Calculated properties

r²SCAN+U run on Al3CoO6 [R3] finished: net moment = 0.0 μB/atom
HSE06 hybrid DFT run on CuAu-ordered CuGaS2 [P-4m2] finished: net moment = 0.0 μB/atom
r²SCAN+rVV10 run on InPrSr2Te5 [Cmc2_1] (remark: 4f moments left out) finished: net moment = 0.0 μB/atom
r²SCAN+rVV10 run on NiCuSbS3 [P2_12_12_1] finished: net moment = 0.0 μB/atom
GGA-PBEsol run on La4TlSe3 [I4/mmm] finished: net moment = 0.0 μB/atom
r2SCAN meta-GGA run on ZrRhGa [P-62m] finished: net moment = 0.0 μB/atom
r²SCAN+rVV10 run on Au4Rb3 [Cmcm] finished: net moment = 0.0 μB/atom
HSEsol run on AgYTe2 [P-42_1m] finished: net moment = 0.0 μB/atom
r2SCAN meta-GGA run on ZnCu2SiTe2S2 [P1] finished: net moment = 0.0 μB/atom
r2SCAN meta-GGA run on Y2AuSn [Amm2] finished: net moment = 0.0 μB/atom
vdW-DF-cx run on ZrSe3 [P21/m] finished: net moment = 0.0 μB/atom
r2SCAN meta-GGA run on Co3Fe13 [P4/mmm] finished: net moment = 2.5 μB/atom